Simulation summary

Cu2Ag3Au8 [P2/m] by DFT (r2SCAN) => interband ε2 (0.5 eV) 129, interband ε2 (0.75 eV) 53, interband ε2 (1 eV) 24, interband ε2 (1.25 eV) 12, interband ε2 (1.5 eV) 7.1, interband ε2 (2 eV) 5.2
Sc2CoPt [Fm-3m] by DFT (r2SCAN) => reflectance (450 nm) 38 %, reflectance (550 nm) 47 %, reflectance (633 nm) 52 %, reflectance (650 nm) 53 %
C15 CaPd2 by DFT (r2SCAN) => plasma frequency 3.73 eV, rms Fermi velocity 4.12 ×10⁵ m/s, resistivity times mean free path 16.2 ×10⁻¹⁶ Ω m²
monoclinic Na2RuO3 [C2/c, #15] by DFT (r2SCAN) => magnetic moment 0.00 μB per atom
trigonal K3Mg2NiF9 [P-3m1, #164] by r²SCAN+U => electrons per atom (filled shells, K 3p) 6.0, band centre from the valence band top (filled shells, K 3p) -10.33 eV, electrons per atom (filled shells, Ni 3d) 8.1, band centre from the valence band top (filled shells, Ni 3d) -1.38 eV, electrons per atom (filled shells, F 2p) 5.8, band centre from the valence band top (filled shells, F 2p) -2.36 eV
cubic Rh2FeIn [Fm-3m, #225] by DFT (r2SCAN) => formation energy -0.36 eV per atom
Ba5Pt2 [C2/c] by DFT (r2SCAN) => resistivity times mean free path along worst axis 68.1 ×10⁻¹⁶ Ω m²
rhombohedral Y4Pd2Cu [R-3m, #166] by DFT (r2SCAN) => colour CIELAB (L*) 74, colour CIELAB (a*) 4, colour CIELAB (b*) 13, colour CIELAB (C*) 14
hexagonal Ag6SnBi [P-6m2, #187], 119Sn Mössbauer effect by DFT (r2SCAN) => isomer shift against CaSnO3 or SnO2 (Sn) 2.21 mm/s, quadrupole splitting (Sn) 0.04 mm/s, field gradient Vzz (Sn) -0.46 ×10²¹ V/m², field gradient's asymmetry (Sn) 0.00
monoclinic Sc2ZrSe4 [C2/m, #12] by DFT (r2SCAN) => mean Bader basin volume (Sc) 11.1 Å³, mean Bader basin volume (Zr) 15.0 Å³, mean Bader basin volume (Se) 31.6 Å³
Sr2Pd4SnBi3 [P-4m2] by r²SCAN+rVV10 => interband ε2 (0.5 eV) 73, interband ε2 (0.75 eV) 46, interband ε2 (1 eV) 25, interband ε2 (1.25 eV) 18, interband ε2 (1.5 eV) 15, interband ε2 (2 eV) 6.8
tetragonal La2AuIn7 [P4mm, #99] by DFT (r2SCAN) => colour CIELAB (L*) 83, colour CIELAB (a*) 0.00, colour CIELAB (b*) 0.00, colour CIELAB (C*) 0.00
orthorhombic HfRu4Al3 [Pmmm, #47] by DFT (r2SCAN) => permittivity at 633 nm (ε1) 3.5, permittivity at 633 nm (ε2) 8.1
Ca3Rh2Sb3 [Cmcm] by DFT (r2SCAN) => permittivity at 633 nm (ε1) 1.2, permittivity at 633 nm (ε2) 15
tetragonal Y4CuZn3 [P4/mmm, #123] by DFT (r2SCAN) => volume 22.2 Å³ per atom
orthorhombic FePa2GeO8 [Cmmm, #65] by r²SCAN+U => electron density of states mass 9.5 m_e, effective density of conduction states at 300 K 7.3e+20 per cm³, distance to the next conduction band of its spin 0.01 eV, hole density of states mass 20 m_e, effective density of valence states at 300 K 2.2e+21 per cm³, distance to the next valence band of its spin 0.48 eV
Rb2UI4Cl2 [C2/m] by hybrid DFT (HSE06) => calculated band gap 2.46 eV
trigonal NiPtCrO6 [P-31c, #163] by r²SCAN+U => plasma frequency 1.54 eV, rms Fermi velocity 1.70 ×10⁵ m/s, resistivity times mean free path 38.0 ×10⁻¹⁶ Ω m², lowest plasma frequency 0.96 eV, highest plasma frequency 2.29 eV, resistivity times mean free path along best axis 18.1 ×10⁻¹⁶ Ω m²
monoclinic diindium tritelluride (In2Te3) [C2/m, #12] by r²SCAN+rVV10 => elastic constant (C46) 1.5 GPa
hexagonal TiOsP [P-62m, #189] by DFT (r2SCAN) => mean Bader charge (Ti) 1.50 e, mean Bader charge (Os) -0.60 e, mean Bader charge (P) -0.90 e
La2Ag2GeSi [P3m1] by DFT (r2SCAN) => field gradient Vzz (Ge) -1.91 ×10²¹ V/m², field gradient's asymmetry (Ge) 0.00, quadrupole coupling size (Ge) 9.06 MHz, highest NQR line (Ge) 1.51 MHz, field gradient Vzz (Si) -1.00 ×10²¹ V/m², field gradient's asymmetry (Si) 0.00
Sc6Mg5Ag [Cmmm] by DFT (r2SCAN) => permittivity at 633 nm (ε1) -4.0, permittivity at 633 nm (ε2) 17
triclinic Bi3V16O32 [P1, #1] by hybrid DFT (HSE06) => calculated band gap 0.95 eV
TaVGeC [P63mc] by DFT (r2SCAN) => states at the Fermi level per eV per atom of its element (Ta 5d) 0.38, states at the Fermi level per eV per atom of its element (V 3d) 0.80, states at the Fermi level per eV per atom of its element (Ge 4s) 0.033, states at the Fermi level per eV per atom of its element (Ge 4p) 0.19, states at the Fermi level per eV per atom of its element (C 2p) 0.086
La2Ru12Si7 [P-6] by DFT (r2SCAN) => formation energy -0.57 eV per atom
FeNi3 [I4/mmm] by DFT (r2SCAN) => reflectance (450 nm) 68 %, reflectance (550 nm) 67 %, reflectance (633 nm) 66 %, reflectance (650 nm) 65 %
monoclinic BiGeTe3 [C2/m, #12] by hybrid DFT (HSE06) => calculated least direct gap 0.20 eV, calculated band gap with spin-orbit coupling 0.00 eV
trigonal Ti8Al4CN3 [P-3m1, #164] by DFT (r2SCAN) => states at the Fermi level 0.45 per eV per atom
rhombohedral Li8CdGa2 [R-3m, #166] by DFT (r2SCAN) => unscreened plasma energy of free electrons 5.71 eV, lowest plasmon 2.74 eV, width of clear window above plasmon 0.00 eV, plasmonic quality −ε1/ε2 at 633 nm 3.2, sunlight absorbed by an opaque piece 23 %, daylight through a 10 nm film 65 %
orthorhombic Cu5P [Cmmm, #65] by DFT (r2SCAN) => field gradient Vzz (P) 1.14 ×10²¹ V/m², field gradient's asymmetry (P) 0.41
Pt2AuZn [P4/mmm] by DFT (r2SCAN) => mean Bader charge (Pt) -0.36 e, mean Bader charge (Au) 0.03 e, mean Bader charge (Zn) 0.69 e
YPdAs [Pnma] by DFT (r2SCAN) => formation energy -1.31 eV per atom